[PBE] Cu3Au-type HfRh₃, (1 1 1) facet, film thickness 4.5 Å: density of states within about 0.2 eV of the Fermi level = 1.229 states/eV per atom
[PBE] Ge3Si [P2/m], P substituting for Ge (next to 3 Ge and 1 Si), 1 in 24: substitution energy = 0.29 eV
[LDA] Hf2 Se3 Te3 Zr1 [P3m1], substitutional Sn impurity at the Hf site (Sn_Hf) (site 2 of 2), 1/8 substitution: density of states within about 0.4 eV of the Fermi level = 0.256 states/eV per atom
[PBEsol] Ge1 Si3 Ti2 [C2], (1 0 0) facet, film thickness 4.2 Å: work function = 4.30 eV
[PBE] Ge1 O2 [C2/m], substitutional vanadium impurity at the Ge site (5-fold site), 1/12 substitution: net spin moment of the cell = 0.986 μB
[LDA] Mo1 Nb1 S2 Se2 [P6̄m2], substitutional Cl impurity at the S site (Cl_S), 1/8 substitution (remark: doubtful: it includes the strain energy of another functional's geometry): substitution energy = -0.90 eV
[PBE] Al1 N4 Sc3 [R3̄m], (112̄0) facet, film thickness 4.7 Å (remark: doubtful: it includes the strain energy of another functional's geometry): surface energy = 2.88 J/m2
[HSE06@PBE] Li1 N3 Si2 [Cmc2₁], (1 1 0) facet, film thickness 4.6 Å: ionization energy = 6.14 eV